When CsTlTi4V6O24 (space group P21, no. 4) is calculated with r²SCAN+U, the modulus of elasticity in shear is 44 GPa and the elastic modulus (E) is 111 GPa.